Simulation summary

Formula	Space group	experiment	Method	Result
Ca3InAs3	Pnma	-	BEEF-vdW	density 4.06 g/cm^3
Sc₂TcCu	P4/mmm	-	r2SCAN	density 6.15 g/cm^3; E_hull (compound itself excluded from the hull) 16 meV atom⁻¹; cohesive energy per atom 4.80 eV per atom; N(EF) 0.67 per eV per atom
zinc cadmium selenocyanate	P2₁	CdZn(SeCN)4 (tetragonal, I-4): density = 3.338 g/cm³ (single crystal, X-ray density)	r2SCAN	density 2.86 g/cm^3; cohesive energy per atom 4.29 eV per atom
Nb2Sn	Cmcm	-	r2SCAN	density 8.73 g/cm^3; E_hull (compound itself excluded from the hull) 208 meV atom⁻¹; cohesive energy per atom 5.34 eV per atom; N(EF) 0.56 per eV per atom
Mg₂BC	P6₃/mmc	-	r²SCAN+rVV10	density 2.59 g/cm^3; E_hull (compound itself excluded from the hull) 191 meV atom⁻¹; cohesive energy per atom 4.36 eV per atom; N(EF) 0.22 per eV per atom
MoGa₃Ge	R3̄m	-	r2SCAN	density 6.39 g/cm^3; cohesive energy per atom 3.68 eV per atom; N(EF) 0.415 per eV per atom
IrTeCl	C2/m	-	r²SCAN+rVV10	density 8.32 g/cm^3; cohesive energy per atom 4.26 eV per atom
BaMg₂RhH₈	Pmmm	-	r²SCAN+rVV10	density 3.66 g/cm^3; cohesive energy per atom 2.96 eV per atom; N(EF) 0.126 per eV per atom
SrSnS2	R-3m	-	r2SCAN	density 4.24 g/cm^3; E_hull (compound itself excluded from the hull) 102 meV atom⁻¹; cohesive energy per atom 4.12 eV per atom
NaCdBi	F4̄3m	-	r2SCAN	density 6.63 g/cm^3; E_hull (compound itself excluded from the hull) 43 meV atom⁻¹; cohesive energy per atom 1.79 eV per atom; N(EF) 0.01 per eV per atom
Tb2ZnTl3	P3m1	-	r2SCAN	density 11.00 g/cm^3; E_hull (compound itself excluded from the hull) 62 meV atom⁻¹; N(EF) 0.51 per eV per atom
BaGaH₅	R32	-	r2SCAN	density 3.99 g/cm^3; E_hull (compound itself excluded from the hull) 12 meV atom⁻¹; cohesive energy per atom 2.69 eV per atom